Q: What does r²SCAN give for Ni₃Ga₂Ge (space group P6/mmm)?
A: The formation energy from the elements is -0.32 eV per atom.

Q: What does r²SCAN give for RaSr₂PbTe₄ (space group Pmmm)?
A: The formation energy from the elements is -1.61 eV per atom.

Task: estimate the r²SCAN result for LaOSe (space group I41/acd).
Answer: formation energy from the elements -2.84 eV per atom

Q: What does r²SCAN give for garnet-type calcium scandium germanate?
A: The formation energy from the elements is -2.93 eV per atom.

Q: What does r²SCAN give for hafnium monoxide (HfO) (space group P-62m)?
A: The formation energy from the elements is -2.79 eV per atom.

Q: What does r²SCAN give for silica (SiO₂) (space group Ibam)?
A: The formation energy from the elements is -3.02 eV per atom.
As measured, SiO2 (phase not stated) has a formation enthalpy of -217.7 kcal/mol (298 K, crystalline).

Q: What does r²SCAN+rVV10 give for orthorhombic yttrium tungstate?
A: The formation energy from the elements is -2.83 eV per atom.
Experiment gives it a formation enthalpy of -4740 kJ/mol.

Q: What does r²SCAN give for cubic spinel zinc germanate (space group Fd-3m)?
A: The formation energy from the elements is -1.71 eV per atom.

Q: What does r²SCAN+rVV10 give for Cs₁₀Hf₅O₂F₃₀ (space group C2/m)?
A: The formation energy from the elements is -3.49 eV per atom.

Q: What does r²SCAN+rVV10 give for Cs₂KNi₃RhTe₆ (space group R-3m)?
A: The formation energy from the elements is -0.58 eV per atom.

Q: What does r²SCAN give for CoNi₆Cu (space group Fm-3m)?
A: The formation energy from the elements is 0.03 eV per atom.

Task: estimate the r²SCAN result for MgPb₂Bi₂ (space group P-3m1).
Answer: formation energy from the elements -0.03 eV per atom

Task: estimate the r²SCAN result for Li₁₆Cu₅Ge₅Te₃ (space group R3m).
Answer: formation energy from the elements -0.55 eV per atom

Task: estimate the r²SCAN result for InSnTaO6 (space group P312).
Answer: formation energy from the elements -2.25 eV per atom

Task: estimate the r²SCAN+D4 result for Hg₃O₂ (space group Cc).
Answer: formation energy from the elements -0.33 eV per atom

Q: What does r²SCAN+U give for Sm₂VO₅ (space group Pnma)?
A: The formation energy from the elements is -3.42 eV per atom.